First-principles data

When orthorhombic Ta2Nb10InSn3 (space group Pmmm) is calculated with r²SCAN, the mean Bader atomic volume of tantalum is 18.1 Å3, the mean Bader atomic volume of niobium is 17.5 Å3, the mean Bader atomic volume of indium is 20.8 Å3 and the mean Bader atomic volume of tin is 22.0 Å3.
When orthorhombic V6O13 (space group Fmmm) is calculated with r2SCAN+U, the maximum sphere-projected spin moment is 0.81 Bohr magnetons.